With HSE06 hybrid DFT, we obtain for a vacancy–C defect pair (V$_{\mathrm{Ge}}$–C$_{\mathrm{Ge}}$) in diamond-cubic germanium (No. 227) (at the measured lattice, charge -2, spin 1, about Cs symmetry, nucleus: C with 3 Ge at 1.99 to 2.00 Å, part of the defect and with the most spin) an isotropic ¹³C hyperfine coupling a of 49.3 MHz, an axial ¹³C hyperfine coupling b (A∥ = a + 2b) of 26.4 MHz, a net spin on the atom (in its Voronoi cell) of 0.619 electrons, a net s spin on the atom (in its PAW sphere) of 0.024 electrons and a net p spin on the atom (in its PAW sphere) of 0.307 electrons.

With r2SCAN meta-GGA, we obtain for a Mo interstitial defect (Mo$_{\mathrm{i}}$) in dipalladium silicide (No. 189) (remark: not checked against measurements; a lower, disordered structure isn't counted; it pushes an atom of Pd off its site) a solution energy (against bulk Mo) of 2.26 eV.

Calculations on a near-interface O vacancy in HfO$_{2}$/SiO$_{2}$/strained Si$_{0.5}$Ge$_{0.5}$(001) (in-plane lattice constant of Si) (0.3 Å into the Si0.5Ge0.5 from interface 1, the upper (001) face of Si0.5Ge0.5 against SiO2, total charge 0, reaction: Si-Si + HF → Si-F + H-Si) with r2SCAN + transition-state theory with a kT/h prefactor (remark: one path at one site in one model; an end point may not be fully relaxed; more than one step, with one saddle converged; not checked against measurements) yield a log10 of the zero-point-corrected reverse rate per second (at 125 °C) of -8.6 and a log10 of the zero-point-corrected reverse rate per second (at 400 °C) of 0.4.

With r2SCAN-D4/SMD//B3LYP-D4, we obtain for the aqueous cleavage of the Si-O bond of Si(OSiH3)2(O⁻)-OSiH3 (a cluster model of SiO2 in an alkali) by F⁻ (3 further explicit waters, etchant at 1 mol/L, associative path) (remark: this method missed its lab check; a structure keeps a stray imaginary mode; continuum solvation is poor at so high a charge) a Gibbs energy barrier at 25 °C (largest rise from the reactants or any minimum reached first) of 68.1 kJ/mol and a log10 of the Eyring rate per bond in s⁻¹ (25 °C, 1 mol/L of etchant) of 0.9.

With r2SCAN-D4/SMD//B3LYP-D4, we obtain for Si-O bond cleavage in Si(OSiH$_{3}$)$_{3}$-OH by H2O(aq) aided by AcOH, with Si(OSiH$_{3}$)$_{3}$-OH as a model cluster for SiO$_{2}$ (3 extra explicit H2O, [etchant] = 1 M, associative alternative to the lowest pathway found) (remark: this method missed its lab check) a Gibbs energy barrier at 25 °C (largest rise from the reactants or any minimum reached first) of 61.7 kJ/mol.

With PBEsol + Kubo-Greenwood, we obtain for a random distribution of In on the Cu sublattice of copper (No. 225) (c = 25.0/100 per lattice site, no phonons, direction-averaged) (remark: the lattice partly rebuilt itself on relaxing; a cell changed shape, which a film might not allow) a residual resistivity of 21.8 μΩ cm and a residual resistivity per defect concentration of 0.87 μΩ cm per % of sites.

Calculations on the reaction Ga(C2H5)* + F* + C2H6(g) → Ga(C2H5)2* + HF(g) at a top Ga atom (originally bonded to 5 F) on GaF$_{3}$ in the amorphous phase (in-plane supercell area: 1.39 nm2) with ωB97M-V//r2SCAN+rVV10 (remark: not checked against measurements; a state may be metastable; one site of one small amorphous model) yield a reaction energy of the ligand's uptake of 1.79 eV.

Calculations on V_Ga near the SiO$_{2}$/(1-100)-oriented GaN interface (4.3 Å inside the GaN layer from interface no. 2, 4-fold N coordination) with HSE06 hybrid DFT (remark: one site in one model; a metastable level; the defect moves or rebonds away from this site; not converged with the cell's size; this method missed its lab check) yield a transition level above valence band of GaN (+3/+2) of 1.15 eV, a transition level below conduction band of GaN (+3/+2) of 2.07 eV, a transition level above valence band of amorphous SiO2 (+3/+2) of 2.42 eV, a transition level below conduction band of amorphous SiO2 (+3/+2) of 5.06 eV, a transition level above valence band of GaN (+2/+1) of 0.89 eV and a transition level below conduction band of GaN (+2/+1) of 2.32 eV.

With r2SCAN-D4//ωB97X-D3(BJ), we obtain for the gas-phase abstraction MoH2(EtCp)2 + OH → MoH2(cyclo[C(CH2CH2)CHCHCHCH])(EtCp) + H2O (remark: the same calculation in ωB97M-V missed its lab check on transition metals' reaction enthalpies) a reaction enthalpy at 298 K of -74.4 kJ/mol.

With HSE06 on r2SCAN+rVV10 geometries, we obtain for wurtzite GaN co-doped with Mg (4.17% of cation sites) and Sn (4.17% of cation sites) (zero external stress, single Ga$_{44}$Mg$_{2}$Sn$_{2}$N$_{48}$ SQS cell, concerted ferroelectric switching via layered hexagonal geometry) a computed band gap (at the transition state) of 2.51 eV.

With PBEsol (partly with r2SCAN force constants) + T-matrix and Boltzmann transport, we obtain for Na on In's site in ZnInGaO4 (R3m) (ordered model, neutral, 1e20 defects/cm³, averaged over directions) (remark: the same calculation in r2SCAN missed its lab check; the real, disordered material conducts heat much less well) a lattice thermal conductivity at 300 K (with only the defect's mass change) of 21.2 W/(m K) and a lattice thermal conductivity at 300 K (with only the defect's force-constant change) of 14.6 W/(m K).

With r2SCAN+rVV10, we obtain for one N2 molecule in glassy GeSe$_{2}$ (at the TS, bottleneck of one cell, d(center–nearest atom) = 2.51 Å in the unperturbed host, guest–host d$_{min}$ = 2.97 Å for N···Se) (remark: a learned potential made the glass) a Bader charge of the molecule of -0.07 e, a bond length in the molecule of 1.114 Å, a largest displacement of an atom of the glass of 0.82 Å and a strain energy of the glass of 0.42 eV.

With r2SCAN on HSE06 geometries, we obtain for a vacancy–Hf defect pair (V$_{\mathrm{O}}$–Hf$_{\mathrm{Al}}$) in corundum (aluminum(III) oxide) (charge -1, spin 1, about C1 symmetry, nucleus: O with 4 Al at 1.82 to 1.97 Å, 3.15 Å from the atom with the most spin) (remark: the ground state is unsure) a quadrupole coupling eQVzz/h of ¹⁷O of 2.08 MHz and a net spin on the atom (in its Voronoi cell) of 0.053 electrons.

Calculations on one S atom on suspended monolayer h-BN with a tetravacancy from removing one N and its three nearest neighbours, its 6 edge atoms each passivated by one H with r2SCAN+rVV10 (remark: barely checked against measurements) yield a binding energy (at its deepest site, against the free atom, positive if bound) of 1.14 eV and an energy relative to an adatom on the pristine sheet (at its deepest site) of -0.40 eV.

With HSE06 hybrid DFT, we obtain for a Si–Ge defect pair (Si$_{\mathrm{Zr}}$–Ge$_{\mathrm{Zr}}$) in monoclinic zirconium(IV) oxide (No. 14) (ground-state configuration in each charge state) (remark: the supercell may bias an open shell's anisotropy; not checked against measurements) a slope of the formation energy with tensile biaxial strain in the (001) plane (charge +1, Fermi level at the valence band top) of 198 meV/% and a slope of the formation energy with tensile strain under uniaxial stress along [100] (charge +1, Fermi level at the valence band top) of 30 meV/%.

Calculations on the reaction Ir(EtCp)(chd)* → Ir(EtCp)* + chd* on Ir(211) precovered with 5.5 H per nm² (1.82 nm² cell, chd: 1,3-cyclohexadiene) with rev-vdW-DF2 (remark: this method missed its lab check on clean surfaces' barriers; DFT didn't follow the whole path; the saddle is mainly another motion than the bond's breaking) yield an energy of the transition state relative to the gas-phase reactant of -2.07 eV.